Calculated properties

Fe8Co4SnGe3 (P-43m) by GGA-PBEsol => elastic constant C44 133.5 GPa, largest spin moment on one atom 2.705 μB, Poisson's ratio (Hill average) 0.327, longitudinal speed of sound in a polycrystal 5.978 km/s, transverse speed of sound in a polycrystal 3.032 km/s, elastic Debye temperature 447.3 K
Fe3Mo (Pm-3n) by GGA-PBEsol => elastic constant C44 63.53 GPa, largest spin moment on one atom 2.038 μB, Poisson's ratio (Hill average) 0.322, longitudinal speed of sound in a polycrystal 6.337 km/s, transverse speed of sound in a polycrystal 3.245 km/s, elastic Debye temperature 471.3 K
LaMn2 (#227) by r²SCAN (remark: not the ground state) => elastic constant C44 32.33 GPa, largest spin moment on one atom 3.730 μB, Poisson's ratio (Hill average) 0.228, longitudinal speed of sound in a polycrystal 3.413 km/s, transverse speed of sound in a polycrystal 2.026 km/s, elastic Debye temperature 240.7 K
BaMgAg5P2 (#123) by MACE-MPA-0 (machine-learned potential) => elastic constant C44 32.91 GPa, Poisson's ratio (Hill average) 0.294, longitudinal speed of sound in a polycrystal 3.930 km/s, transverse speed of sound in a polycrystal 2.124 km/s, elastic Debye temperature 260.4 K
TiV3Mn8 (#115) by PET-OMat-S (machine-learned potential) => elastic constant C44 71.73 GPa, Poisson's ratio (Hill average) 0.365, longitudinal speed of sound in a polycrystal 6.166 km/s, transverse speed of sound in a polycrystal 2.843 km/s, elastic Debye temperature 416.1 K
BaBiSbO6 (#149), on the lattice of BaBiAsO6 by SevenNet-0 (machine-learned potential) => elastic constant C44 38.09 GPa, Poisson's ratio (Hill average) 0.357, longitudinal speed of sound in a polycrystal 4.810 km/s, transverse speed of sound in a polycrystal 2.266 km/s, elastic Debye temperature 300.5 K
Pb4SSe2Te (#160) by PET-MAD-S 1.6 (machine-learned potential) => elastic constant C44 37.15 GPa, Poisson's ratio (Hill average) 0.289, longitudinal speed of sound in a polycrystal 3.137 km/s, transverse speed of sound in a polycrystal 1.708 km/s, elastic Debye temperature 182.1 K
SrMg4Ge3 (#123) by MACE-MPA-0 (machine-learned potential) => elastic constant C44 26.81 GPa, Poisson's ratio (Hill average) 0.245, longitudinal speed of sound in a polycrystal 4.821 km/s, transverse speed of sound in a polycrystal 2.800 km/s, elastic Debye temperature 325.6 K
Hf2Pt3Si4 (#164) by PET-OMat-S (machine-learned potential) => elastic constant C44 21.59 GPa, Poisson's ratio (Hill average) 0.406, longitudinal speed of sound in a polycrystal 3.993 km/s, transverse speed of sound in a polycrystal 1.591 km/s, elastic Debye temperature 203.5 K
Hf3Zr3Ge2Si (#189) by PET-OMat-S (machine-learned potential) => elastic constant C44 74.33 GPa, Poisson's ratio (Hill average) 0.302, longitudinal speed of sound in a polycrystal 4.691 km/s, transverse speed of sound in a polycrystal 2.500 km/s, elastic Debye temperature 307.4 K
Mn3Ru3Pt2Ni2 (P4mm) by PET-OMat-S (machine-learned potential) (remark: not the ground state) => elastic constant C44 101.5 GPa, Poisson's ratio (Hill average) 0.308, longitudinal speed of sound in a polycrystal 5.022 km/s, transverse speed of sound in a polycrystal 2.647 km/s, elastic Debye temperature 369.4 K
AgCo8 (#139) by PET-OMat-S (machine-learned potential) => elastic constant C44 112.6 GPa, Poisson's ratio (Hill average) 0.293, longitudinal speed of sound in a polycrystal 5.401 km/s, transverse speed of sound in a polycrystal 2.921 km/s, elastic Debye temperature 428.2 K
Ba2PtHgN (#123) by MACE-MPA-0 (machine-learned potential) => elastic constant C44 15.74 GPa, Poisson's ratio (Hill average) 0.308, longitudinal speed of sound in a polycrystal 2.944 km/s, transverse speed of sound in a polycrystal 1.551 km/s, elastic Debye temperature 170.8 K
NiCu6 (#148) by GFN1-xTB (tight binding) => elastic constant C44 17.51 GPa, Poisson's ratio (Hill average) 0.379, longitudinal speed of sound in a polycrystal 3.631 km/s, transverse speed of sound in a polycrystal 1.603 km/s, elastic Debye temperature 225.7 K
CsNa2SbSe4 (#121) by MACE-MPA-0 (machine-learned potential) => elastic constant C44 7.96 GPa, Poisson's ratio (Hill average) 0.284, longitudinal speed of sound in a polycrystal 2.736 km/s, transverse speed of sound in a polycrystal 1.503 km/s, elastic Debye temperature 151.8 K
Zr2PdCu3Al2 (#156) by EAM (force field) => elastic constant C44 27.78 GPa, Poisson's ratio (Hill average) 0.440, longitudinal speed of sound in a polycrystal 4.253 km/s, transverse speed of sound in a polycrystal 1.394 km/s, elastic Debye temperature 185.6 K
CuIn4MnSe8 (R3m) by PET-OMat-S (machine-learned potential) => elastic constant C44 14.74 GPa, Poisson's ratio (Hill average) 0.353, longitudinal speed of sound in a polycrystal 3.701 km/s, transverse speed of sound in a polycrystal 1.766 km/s, elastic Debye temperature 201.3 K
AgCu (#123) by SevenNet-l3i5 (machine-learned potential) => elastic constant C44 55.03 GPa, Poisson's ratio (Hill average) 0.366, longitudinal speed of sound in a polycrystal 4.159 km/s, transverse speed of sound in a polycrystal 1.909 km/s, elastic Debye temperature 259.7 K
TiNb2Ge2 (#127) by PET-OMat-S (machine-learned potential) => elastic constant C44 112.2 GPa, Poisson's ratio (Hill average) 0.260, longitudinal speed of sound in a polycrystal 6.205 km/s, transverse speed of sound in a polycrystal 3.533 km/s, elastic Debye temperature 457.3 K
Cu9InSn2 (#187) by PET-OMat-S (machine-learned potential) => elastic constant C44 37.53 GPa, Poisson's ratio (Hill average) 0.420
In2Al4As3Sb3 (#156) by vdW-DF2 => elastic constant C44 22.53 GPa, Poisson's ratio (Hill average) 0.247, Vickers hardness (empirical estimate) 3.732 GPa, longitudinal speed of sound in a polycrystal 4.213 km/s, transverse speed of sound in a polycrystal 2.441 km/s, elastic Debye temperature 256.9 K
Mg3Be4S3Te4 (#160) by PET-OMat-S (machine-learned potential) => elastic constant C44 9.91 GPa, Poisson's ratio (Hill average) 0.352, longitudinal speed of sound in a polycrystal 4.461 km/s, transverse speed of sound in a polycrystal 2.134 km/s, elastic Debye temperature 250.4 K
YTi3N4 (#194) by GFN1-xTB (tight binding) => elastic constant C44 85.14 GPa, Poisson's ratio (Hill average) 0.258, longitudinal speed of sound in a polycrystal 6.858 km/s, transverse speed of sound in a polycrystal 3.914 km/s, elastic Debye temperature 603.6 K
Cd2GaBiO6 (#146) by vdW-DF2 => elastic constant C44 41.44 GPa, Poisson's ratio (Hill average) 0.312, longitudinal speed of sound in a polycrystal 4.856 km/s, transverse speed of sound in a polycrystal 2.536 km/s, elastic Debye temperature 353.2 K
In2Al4P5Sb (P3m1) by PET-MAD-S 1.6 (machine-learned potential) => elastic constant C44 31.83 GPa, Poisson's ratio (Hill average) 0.277, Vickers hardness (empirical estimate) 5.462 GPa, longitudinal speed of sound in a polycrystal 5.707 km/s, transverse speed of sound in a polycrystal 3.168 km/s, elastic Debye temperature 366.4 K
BaMgBi2 (I4/mmm) by GGA-PBEsol => elastic constant C44 23.99 GPa, Poisson's ratio (Hill average) 0.210, longitudinal speed of sound in a polycrystal 3.021 km/s, transverse speed of sound in a polycrystal 1.831 km/s, elastic Debye temperature 187.6 K
FeC4N6 (P42/mnm) by PET-OMat-S+D3(BJ) (machine-learned potential) => elastic constant C44 24.00 GPa, Poisson's ratio (Hill average) 0.372
Ni5MgAs (#123) by PET-OMat-S (machine-learned potential) => elastic constant C44 73.89 GPa, Poisson's ratio (Hill average) 0.333, longitudinal speed of sound in a polycrystal 5.354 km/s, transverse speed of sound in a polycrystal 2.677 km/s, elastic Debye temperature 383.8 K
NiGe2 (#225) by DFT-LDA => elastic constant C44 37.99 GPa, Poisson's ratio (Hill average) 0.376, longitudinal speed of sound in a polycrystal 4.879 km/s, transverse speed of sound in a polycrystal 2.178 km/s, elastic Debye temperature 298.2 K
Y2HfCu6 (P6/mmm) by PET-OMat-S (machine-learned potential) => elastic constant C44 23.14 GPa, Poisson's ratio (Hill average) 0.388, longitudinal speed of sound in a polycrystal 3.836 km/s, transverse speed of sound in a polycrystal 1.639 km/s, elastic Debye temperature 214.2 K
Cu4FeAl5 (#123) by MACE-MPA-0 (machine-learned potential) => elastic constant C44 68.11 GPa, Poisson's ratio (Hill average) 0.347, longitudinal speed of sound in a polycrystal 5.667 km/s, transverse speed of sound in a polycrystal 2.744 km/s, elastic Debye temperature 392.3 K
HfTa3Cr4 (#123) by PET-OMat-S (machine-learned potential) => elastic constant C44 45.52 GPa, Poisson's ratio (Hill average) 0.359, longitudinal speed of sound in a polycrystal 4.489 km/s, transverse speed of sound in a polycrystal 2.103 km/s, elastic Debye temperature 283.7 K